First-principles data

CCSD(T) with measured sublimation enthalpies gives the reaction Mo(CH2CHCH2)Cp(CO)2(g) + 3 chd(g) → Mo(s) + 3 C6H6(g) + 8/3 CH3CHCH2(g) + 2 CO(g) (chd: 1,3-cyclohexadiene) an enthalpy of reaction at 298 K of -1.06 eV.
PBE0-D3(BJ) gives gaseous NiCl2(NH2Me) a magnitude of the dipole moment of 5.42 D, an orbital energy of the HOMO of -7.77 eV, a computed HOMO–LUMO gap of 4.56 eV, a ZPE correction to the electronic energy of 184.3 kJ/mol, an entropy at 298 K and standard pressure of 392 J/(mol K) and a harmonic wavenumber of the strongest infrared band of 448 cm-1.
r2SCAN+rVV10 gives monoclinic (P21/c) ZrO2 with Te on 6.25% of the cation sites (stress-free, one quasi-random Zr30Te2O64 cell) (remark: not checked against measurements) a min(apc, bpc, cpc) of 5.155 Å, a median of the three pseudocubic lattice parameters of 5.229 Å and a length of the longest pseudocubic cell edge of 5.334 Å.
PBEsol at r2SCAN's lattice gives a nitrogen interstitial (N_i) in wurtzite GaN (charge +1, Cs symmetry, local vibrational mode: the highest of 2, mainly a stretch of N-N) an ω_harm of 1494 cm-1.
vdW-DF2 predicts that C2H4 adsorbed on bare Ta(110) (coverage 0.81 per nm², intact) (remark: at best metastable, as a reacted form is lower in r2SCAN+rVV10) has a minimum C-Ta distance between adsorbate C and surface Ta of 2.33 Å.
HSE06 predicts that a lone H adatom on free-standing phosphorene-like (puckered) monolayer SnS (remark: such sites, shapes and spins missed their lab check) has a perpendicular height of the H atom above the sheet's outermost atomic plane for q = 0 of 1.68 Å, a Bader charge of the H atom in charge state 0 of -0.33 e, a M_tot (spin only, q = -1) of 0.0 Bohr magnetons, a shortest H–Sn bond length, charge state -1 of 1.95 Å, a perpendicular height of the H atom above the sheet's outermost atomic plane for q = -1 of 0.40 Å and a Bader charge of the H atom in charge state -1 of -0.45 e.
ωB97M-V/SMD//B3LYP-D4 with no outer waters and a literature proton hydration energy predicts that the aqueous equilibrium C6H5O7³⁻ ⇌ C6H4O7⁴⁻ + H⁺ (ligand, in any protonation state: citrate) (remark: this method missed its lab check; the method's mean absolute error on like measurements is 3.0 log units) has an acid dissociation exponent at 25 °C of 28.3 and a standard Gibbs free energy change for the reaction at 25 °C of 161.3 kJ/mol.
r2SCAN+rVV10 predicts that the band of the antisymmetric C-H stretch of CH3 bonded to O (16 modes per cell) on α-cristobalite SiO2(101) with 4.9 OCH3 per nm² (1.6 nm² cell) (remark: such values missed their lab check in r2SCAN+rVV10) has a position of the band's lowest-lying mode in the harmonic approximation of 3071 cm-1, an upper end of the band's harmonic frequency range of 3107 cm-1, a harmonic wavenumber for polarization perpendicular to the surface of 3098 cm-1 and a harmonic frequency ω as probed by a surface-parallel IR field of 3083 cm-1.
ωB97M(2)//PBE0-D3(BJ) predicts that the gas-phase reaction Al(C2H5)2Br → Al(C2H5)(CH2)Br + CH3 (remark: not checked against measurements) has a ΔH_298K of reaction of 351.0 kJ/mol.
binary-encounter-Bethe (BEB) theory on Hartree-Fock orbitals with an ωB97M-V threshold predicts that gaseous WHF3 (name: trifluorohydridotungsten) (remark: not checked against measurements; Hartree-Fock's electronic state may differ from DFT's) has a 10 eV total electron ionisation (EI) cross-section of 0.0922 Å², a 12 eV total electron ionisation (EI) cross-section of 0.308 Å², a 15 eV total electron ionisation (EI) cross-section of 0.682 Å², a 20 eV total electron ionisation (EI) cross-section of 1.64 Å², a 30 eV total electron ionisation (EI) cross-section of 3.97 Å² and a 50 eV total electron ionisation (EI) cross-section of 6.22 Å².
PBEsol predicts that antisite disorder in TiSi2 [Cmcm] (long-range order parameter 0.75, where 1 is ordered and 0 random) has a closest Ti···Ti contact of 2.51 Å, a minimum interatomic distance r_min for Ti-Si pairs of 2.44 Å and a closest Si···Si contact of 2.31 Å.
optB88-vdW//r2SCAN+rVV10 predicts that the reaction Hacac → C5H8O2* (in which the surface's Si-Si bond parts; Hacac = acetylacetone (enol)) on H-terminated Si(100)-(2×1), one H per surface dimer atom (slab cell with a surface area of 1.18 nm²) (remark: not checked against measurements) has an energy of the adsorbed products relative to the separated reactants of -0.79 eV.
HSE06 on r2SCAN geometries gives an H atom (of a hydroxyl; nearest O at 0.991 and 1.79 Å; its O has Zn at 2.01 Å (which has 4 O), Zn at 2.08 Å (5 O), In at 2.25 Å (5 O)) at interstitial H (charge +1; as a hydroxyl; nearest metals Zn at 2.4 Å, In at 2.8 Å, Zn at 2.8 Å, Zn at 2.8 Å and In at 2.9 Å) in amorphous In-Zn oxide (In:Zn = 1:5) (remark: such values missed their lab check, which had only other elements; a learned potential made the glass; includes a lasting rearrangement of the glass) a nuclear quadrupole coupling constant C_Q of ²H of 0.219 MHz and a quadrupolar asymmetry of 0.02.
HSE06 on r2SCAN geometries predicts that an H atom (neighbours Zn at 1.66 Å (which has 3 O), Zn at 1.88 Å (4 O); nearest O at 2.56 and 2.57 Å) at interstitial H (charge -1; as H on metal; nearest metals Zn at 1.7 Å, Zn at 1.9 Å, Zn at 2.3 Å, Zn at 2.8 Å and Zn at 3.0 Å) in non-crystalline Ga-Zn oxide of metal composition Ga:Zn = 1:1 (remark: such values missed their lab check, which had only other elements; a learned potential made the glass; usually not the lowest form at this charge; includes a lasting rearrangement of the glass) has a nuclear quadrupole coupling constant C_Q of ²H of -0.036 MHz and a quadrupolar asymmetry of 0.85.
rev-vdW-DF2//r2SCAN+rVV10 gives the reaction HBr(g) → Br(surface) + 1/2 H2(g) on Ir(111) surface carrying 7.9 adsorbed bromine atoms per nm², with no termination before adsorption (A = 0.76 nm² per surface cell) (remark: r2SCAN+rVV10 missed its lab check) an average reaction energy from zero to this coverage of -1.04 eV.
HSE06-D3(BJ)//r2SCAN+rVV10 predicts that the reaction GeH4(g) → GeH3* + H* (dissociative adsorption; GeH3 goes to the P atom and H to the Ge atom) at the two atoms of one dimer (bare Ge and bare P) on clean Ge(001)-2x1 (lateral cell area of 2.56 nm²) (remark: r2SCAN+rVV10 missed its lab check on barriers) has an activation barrier from the adsorbed state of 0.50 eV and a reverse reaction barrier of 1.59 eV.